We ran r2SCAN+rVV10 on the reaction Si-H + NH3 → Si-NH2 + H2 of one molecule with one Si-H bond in a-Si:H with C_H = 10 at.% (simulation cell: H12Si108) (at one 1.5 Å bond picked as typical, with the attacked Si bonded to H at 1.50, Si at 2.30, Si at 2.32 and Si at 2.32 Å, and the leaving H to 1 Si, with the molecule beside it, before it reacts) (remark: a learned potential made the glass; other bonds change too) and found that its Si–H distance for the scissile bond (attacked to departing atom) is 1.49 Å, its Si(attacked)–N(molecule) distance is 3.97 Å, its r(N_mol···H_transferred) is 1.03 Å and its H···H separation (leaving atom to transferred atom) is 1.88 Å.